Simulation summary

Within LDA, planar-constrained hexagonal h-GaN with 8.33% of the cations replaced by Y (in-plane lattice fixed to that of wurtzite (0001) at -2% biaxial strain, one Ga44Y4N48 special quasirandom structure) (remark: the same calculation in HSE06 missed its lab check) is found to have a calculated Eg (counting any defect levels) of 1.9 eV.

a free-standing (001) film of 6 cation layers cut from monoclinic (P21/c) HfO2 (with 2 H2O taken up on each face per 26 Å² cell) was studied in r2SCAN+rVV10 (remark: not checked against measurements), where its average nearest-neighbour bond length in cation plane 1 counted inwards from the surface (mean of upper and lower faces) equals 2.131 Å, its average nearest-neighbour bond length in cation plane 2 counted inwards from the surface (mean of upper and lower faces) equals 2.123 Å and its average nearest-neighbour bond length in cation plane 3 counted inwards from the surface (mean of upper and lower faces) equals 2.125 Å.

CH3NH2 adsorbed on the Al/Ni-terminated NiAl(110) surface was studied in detailed balance with unit sticking on optB88-vdW//rev-vdW-DF2 (remark: the same calculation in rev-vdW-DF2 missed its lab check on binding energies), where its log10(kd/s⁻¹) for desorption at 200 °C equals 5.7, its log10(kd/s⁻¹) for desorption at 300 °C equals 7.5 and its log10(kd/s⁻¹) for desorption at 400 °C equals 8.7.

Within optB88-vdW//r2SCAN+rVV10, the reaction Hf(NMe2)4 → Hf(NMe2)3* + NMe2* (Hf(NMe2)4 = tetrakis(dimethylamido)hafnium) at a full inhibitor layer of ethanol (bound by EtOH + OH* → C2H5O* + H2O; 3.4 per nm²), less one molecule per cell, on native oxide of molybdenum, modeled as amorphous MoO3 with 4.1 OH per nm² (slab cell with a surface area of 1.46 nm²) (remark: not checked against measurements; a structure isn't fully relaxed; one patch of a glass that a learned potential made; other bonds change too) is found to have a reaction energy with the products still adsorbed, referenced to the separated reactants of -2.39 eV.

Within r²SCAN, a Zn atom (bonded to 4 O; 3.54 Å from the defect) at interstitial H (charge -1; as a hydroxyl; nearest metals Zn at 2.3 Å, In at 2.5 Å, In at 2.6 Å, In at 3.0 Å and Ga at 3.5 Å) in low-density amorphous InGaZnO4 (5.53 g/cm³) (remark: such values missed their lab check; a learned potential made the glass; metals trap two of the electrons, and in HSE06 such forms are almost never as stable as charge +1; includes a lasting rearrangement of the glass) is found to have a QCC C_Q for Zn-67 of 20.4 MHz and an electric-field-gradient (EFG) asymmetry η of 0.50.

orthorhombic AlY2 (space group #62) (after r2SCAN structural relaxation, unit cell with b < a < c) was studied in PBEsol + Boltzmann transport with a constant relaxation time (remark: the same calculation in r2SCAN missed its lab check on Hall coefficients for a constant mean free path), where its ordinary Hall effect (OHE) coefficient in a weak a-axis magnetic field at 295 K (negative for electrons) equals 2.07 ×10⁻¹⁰ m³/C, its weak-field ordinary Hall coefficient at 295 K with the magnetic field along the b axis equals 0.617 ×10⁻¹⁰ m³/C, its ordinary part of the weak-field Hall coefficient at 295 K for H//c (RH < 0 if electron-like) equals -10.8 ×10⁻¹⁰ m³/C and its 295 K ordinary Hall coeff. (low field, avg. over directions, − for electrons, + for holes) equals -2.69 ×10⁻¹⁰ m³/C.

Within r2SCAN+rVV10, NH on S's site in free-standing monolayer 2H-WS2 is found to have a q at EF = E_VBM + Eg/2 of 0.00 e.

Within r2SCAN+rVV10, TiO2:Ca,Ta (α-PbO2 type, 1 Ca_Ti + 2 Ta_Ti per 8 f.u.) (most favorable arrangement found, C2 symmetry, no external stress) (remark: not checked against measurements; functionals give different forms of the α-PbO2-type cell; the α-PbO2-type cell's phonons weren't tested) is found to have a smallest unit cell dimension of 4.673 Å, a length of the intermediate cell axis of 4.999 Å, a longest lattice parameter of 5.607 Å, a Vf.u. of 32.73 Å3 and a maximum atomic offset with respect to the ideal structure of 0.36 Å.

Within scalar-relativistic r2SCAN, a pair of neutral Cl and Hf atoms in vacuum (lowest-energy electronic state found) is found to have a HOMO level at 1.3 Å separation of -3.72 eV, a HOMO level at 1.4 Å separation of -3.33 eV, a HOMO level at 1.5 Å separation of -3.18 eV, a HOMO level at 1.6 Å separation of -3.19 eV, a HOMO level at 1.8 Å separation of -3.44 eV and a HOMO level at 2 Å separation of -3.82 eV.

Within B2GP-PLYP-D3(BJ)//ωB97X-D3(BJ), the gas-phase dissociation GaH(OMe)2 → GaH(OMe) + OCH3 (remark: not checked against measurements) is found to have a BDE at 0 K of 3.92 eV.

Within r2SCAN+rVV10, the reaction Si-C + H2 → Si-H + H-C of one molecule with one Si-C bond in Si32C16O48H32 model of organosilicate glass (SiCOH) in which one bridge in four is CH2 (attack at the Si of one SiO2C2 unit, 1.86 Å bond taken as typical, leaving C attached to 2 H and 2 Si at 107°, 110° and 115° to this bond) (remark: this method missed its lab check on reaction energies; the glass is a bond-switching model) is found to have a product-state energy with the free molecule plus empty glass as the zero of energy (negative = more stable) of 0.87 eV.

Within PBE0-D3(BJ)//ωB97X-D3(BJ), the gas-phase dissociative electron attachment e⁻ + isoprene → CH3C(CH2)CHCH + H⁻ (parent molecule: 2-methyl-1,3-butadiene) (remark: not checked against measurements) is found to have a thermochemical threshold at 0 K of 3.98 eV.

Within PBE0-D3(BJ)/SMD//B3LYP-D4 with 12 explicit outer waters, the formation of [In(NO3)(H2O)5]²⁺ from [In(H2O)6]³⁺ and NO3⁻ in aqueous solution with release of H2O (ligand, in any protonation state: nitrate) (remark: the same calculation in ωB97M-V/SMD missed its lab check; the method's mean absolute error on like measurements is 2.2 log units) is found to have a common logarithm of the equilibrium binding constant at 25 °C of -0.9.

thermal-mode ALD of Mo3Si, step 1 MoOCl4, step 2 SiH3N(CH3)2, on the Si-terminated Mo3Si(110) growth surface (doses: 10 Pa for 2 s then 100 Pa for 10 s, with 5 s purges) was studied in a mean-field microkinetic model on RPBE//rev-vdW-DF2 (worse than guessing on published processes) (remark: this model missed its lab check; some by-products' volatility is assumed; saturation is unsure, as dense layers rebuild the surface; etching; that may be false, as this functional puts deposition too far uphill; the amount may depend on the film's assumed reach; the cycles swing, perhaps falsely, and their mean is taken; etching may be this functional's error), where its net Mo atom uptake per ALD cycle at 200 °C equals -4.0 atoms/nm² and its net Si atom uptake per ALD cycle at 200 °C equals 1.4 atoms/nm².

Within GGA-PBEsol, an amorphous HfO2 film with W(110) top and bottom electrodes (remark: one small model of the interface) is found to have an areal density of electrons transferred to the electrode (Bader) of -1.81 per nm².

Within r2SCAN+rVV10, a free-standing (001) film of 6 cation layers cut from polar orthorhombic (Pca21) ZrO2 (polar axis c, at -1.5% biaxial strain, with 1 × (OH⁻ added on the positive face and H⁺ added on the negative face) per 26 Å² cell) (remark: not checked against measurements) is found to have a relaxation of the metal-layer spacing d_1,2 compared with the bulk crystal (first layer on the positive side of the polarization) of -3.4 %, a relaxation of the metal-layer spacing d_2,3 compared with the bulk crystal (first layer on the positive side of the polarization) of -0.4 %, a relaxation of the metal-layer spacing d_3,4 compared with the bulk crystal (first layer on the positive side of the polarization) of -0.4 %, a relaxation of the metal-layer spacing d_4,5 compared with the bulk crystal (first layer on the positive side of the polarization) of 0.4 % and a relaxation of the metal-layer spacing d_5,6 compared with the bulk crystal (first layer on the positive side of the polarization) of -0.9 %.

Within PBE0-D3(BJ), gaseous Si(NMe2)2(OH)2 is found to have a molecular dipole moment of 0.34 D, an energy of the highest occupied molecular orbital of -6.15 eV, a calculated HOMO-LUMO separation of 5.83 eV, a ZPE correction to the electronic energy of 512.3 kJ/mol, an absolute entropy at 298 K (standard state) of 466 J/(mol K) and a harmonic vibrational frequency of the most intense IR band of 2986 cm-1.

gaseous CHClBr2 (name: dibromochloromethane) was studied in CCSD(T)//ωB97X-D3(BJ) (remark: not checked against measurements), where its adiabatic IP (cation undergoes rearrangement) equals 10.24 eV, its adiabatic electron affinity for forming the anion as weakly bound fragments equals 1.27 eV and its VDE (anion optimizes to a loose complex of fragments) equals 3.82 eV.

the H interstitial near the SiO2/Si(001) interface (model 2) (1.9 Å into the Si from interface 2, bonded to 2 Si at charge +1, bonded to 1 Si at charge -1) was studied in HSE (remark: one site in one model; this method missed its lab check), where its thermodynamic transition level ε(+1/0) relative to the Si valence band maximum equals 0.61 eV, its EC − Et (+1/0, Si) equals 0.52 eV, its +1/0 trap level above the valence band edge of amorphous SiO2 equals 4.34 eV, its (+1/0) charge transition level below the CBM of amorphous SiO2 equals 3.13 eV, its thermodynamic transition level ε(0/-1) relative to the Si valence band maximum equals 0.82 eV and its EC − Et (0/-1, Si) equals 0.31 eV.

Within PBEsol on rescaled r2SCAN geometries, the Ti-C pair (Ti on Cu's site and interstitial C) in Cu (space group Fm-3m) (108-site supercell, 4.08 Å apart, sharing 1 host neighbour, C beside 6 Cu) (remark: not checked against measurements) is found to have a binding energy (positive for attraction) of -0.011 eV.

Within collision-limit rate theory on CCSD(T)//ωB97X-D3(BJ), Ti(CH3)Cl3 + BH3 → TiH(CH3)Cl2 + BH2Cl (gas-phase ligand exchange) (remark: not checked against measurements; no saddle was found, and the real rate may be far lower; the pair may be trapped as a complex) is found to have a log10 of the upper-bound bimolecular rate constant in cm³/(molecule·s) at 100 °C (high-pressure limit) of -21.5, a log10 of the upper-bound bimolecular rate constant in cm³/(molecule·s) at 200 °C (high-pressure limit) of -18.6, a log10 of the upper-bound bimolecular rate constant in cm³/(molecule·s) at 300 °C (high-pressure limit) of -16.6 and a log10 of the upper-bound bimolecular rate constant in cm³/(molecule·s) at 400 °C (high-pressure limit) of -15.3.

Within r2SCAN+rVV10, substitutional ruthenium on the molybdenum site in α-molybdenum(IV) telluride (remark: the spin is unsure; a lower state may be missing) is found to have an unpaired electron number in the q = -1 state of 1 and an on-site magnetic moment of Ru in the -1 charge state, integrated over the PAW sphere of 0.28 μ_B.

Within ωB97X-D3(BJ), gaseous ScCl3 (name: scandium trichloride) is found to have a ZPE correction of 0.100 eV.

sulfur substituted for molybdenum at the (112)[1-10] symmetrical tilt grain boundary in C11b-structured MoSi2 (solute coverage of one atom per 0.82 nm²) was studied in RPBE (remark: not checked against measurements), where its Rice-Wang change in work of separation per solute atom, solute at its most stable site on either fracture surface (negative if embrittling) equals -3.01 eV.

MoCl5 adsorbed on a full inhibitor layer of 1,2-ethanedithiol (bound by ethanedithiol → C2H4* + 2 S* + H2; 2.0 per nm²) on bare W(110) (1.48 nm² cell) was studied in transition-state theory on rev-vdW-DF2//r2SCAN+rVV10 (remark: not checked against measurements; with estimated vibrations), where its activation energy of non-dissociative desorption at 400 °C (Arrhenius) equals 1.05 eV, its log10 of the molecular desorption rate constant in s⁻¹ at 250 °C equals 8.6, its log10 of the molecular desorption rate constant in s⁻¹ at 400 °C equals 10.8 and its log10 of the molecular desorption rate constant in s⁻¹ at 550 °C equals 12.3.

Within r2SCAN+rVV10, the reaction Si-O + NH3 → Si-NH2 + H-O of one molecule with one Si-O bond in P-doped silica glass (PSG, atomic P/Si = 1/8, Si32P4O74 supercell) (at one 1.63 Å bond picked for a low transition state and for a low product, with the attacked Si bonded to 4 O, and the leaving O to 1 P and 1 Si at an angle of 155° to the bond) (remark: barely checked against measurements; the glass is a bond-switching model; probably about 0.2 eV too low, to judge by coupled cluster on molecules; a higher saddle may lie on the way) is found to have a transition state energy ETS (referenced to the free gas and pristine glass) of 0.34 eV and an energy barrier relative to the most stable pre-reaction complex at the bond of 1.08 eV.

The reaction Al* + F* + Zn(C2H5)2(g) → Al(C2H5)* + ZnF(C2H5)(g) at a top Al atom (originally bonded to 3 F and 3 O) on fluorinated α-phase Al2O3(0001) with 10.2 F per square nanometre (on a reconstructed surface, cell area 1.37 nm²) was studied in rev-vdW-DF2//r2SCAN+rVV10 (remark: not checked against measurements; a state may be metastable; the starting site has a lower form; the surface has many rebuilt forms, and lower ones may exist), where its ligand-uptake reaction energy equals 0.49 eV.

Within rev-vdW-DF2 on r2SCAN+rVV10 geometries, the reaction Si-Si + H2O → Si-OH + H-Si of one molecule with one Si-Si bond in amorphous SiOₓ with x = 1.75 (modelled as Si40O70) (at one 2.32 Å bond picked for a low transition state and as typical, with the attacked Si bonded to 3 O and 1 Si, and the leaving Si to 3 O and 1 Si at angles of 103°, 111° and 119° to the bond) (remark: not checked against measurements; the glass is a bond-switching model) is found to have an energy of the pre-reaction complex relative to the gas-phase molecule and the bare glass of -0.43 eV.

An ordered monolayer of the phosphonic acid C12H27O3P (R-PO(OH)2 → RPO3H* + H*, R = dodecyl, H* on a surface anion) on bare wurtzite ZnO(10-10) was studied in rev-vdW-DF2 (remark: this kind of calculation missed its lab check; at one density or more, a proton has passed between the heads, so the equation gives their average form; at one density or more, protons moved, so the layer isn't quite the equation's product), where its packing density with the lowest energy per molecule among 2.39, 2.98 and 3.98 equals 2.39 molecules/nm².

Within r2SCAN+rVV10, Y-doped polar orthorhombic ZrO2 (Pca2₁) with Y on 6.25% of cation sites and charge-compensating vacancies on 1.56% of O sites ((111) thin film under +1% biaxial strain, one quasirandom Zr30Y2O63 supercell) is found to have a mean Bader charge on Y atoms of 2.24 e, a mean Bader charge on Zr atoms of 2.69 e and a mean Bader charge on O atoms of -1.35 e.

Within RPBE on rescaled r2SCAN geometries, an unsupported Ø 1.33 nm nanowire with [111] axial orientation, made of cubic rhodium aluminide (space group #221) (wire stoichiometry Al27Rh27, 54 atoms in the 1D unit cell) is found to have a N(EF) of 0.541 states/(eV atom).

a short-circuited TiN(111)/Al0.67Sc0.33N(0001)/TiN(111) capacitor with a wurtzite film and Ti-terminated electrodes (idealized single-domain stack with sharp interfaces, film of 12 cation planes with minority cations ordered in zigzag chains, its in-plane lattice imposed on TiN (NaCl prototype)) was studied in r2SCAN+rVV10 (remark: not checked against measurements; the electrode is strained by up to 5.6%), where its out-of-plane polarization ratio P_mid-film/P_bulk equals 104 %.